First-principles data

1. monoclinic AgH$_7$C$_5$O$_2$ (space group P2$_1$/c): r2SCAN+rVV10 K$_0$ 20 GPa